Computed values

According to r²SCAN, tetragonal CaCrNiAs2 (I-4m2, #119) has a log moment slope with log volume of 1.17 and a hydrostatic bulk modulus of 67.2 GPa.
According to r²SCAN, CoNiPt4 (P4/mmm) has a log moment slope with log volume of 0.35 and a hydrostatic bulk modulus of 239 GPa.
According to r²SCAN, tetragonal FeRh4Zn2Sn (P4/mmm, #123) has a log moment slope with log volume of 0.33 and a hydrostatic bulk modulus of 201 GPa.
According to r²SCAN, orthorhombic Nb6Mo5Co (Immm, #71) has a log moment slope with log volume of 1.84 and a hydrostatic bulk modulus of 215 GPa.
At the r²SCAN level, hexagonal Ba3Ru2TaO9 (P6_3/mmc, #194) shows a log moment slope with log volume of 0.08 and a hydrostatic bulk modulus of 153 GPa.
At the r²SCAN level, tetragonal LaYMn4Ge4 (P4/mmm, #123) shows a log moment slope with log volume of 0.61 and a hydrostatic bulk modulus of 81.3 GPa.
At the r²SCAN level, tetragonal CrRh8 (I4/mmm, #139) shows a log moment slope with log volume of 3.43 and a hydrostatic bulk modulus of 251 GPa.
According to r²SCAN, MoCrRh2 (I4/mmm) has a log moment slope with log volume of 2.69 and a hydrostatic bulk modulus of 225 GPa.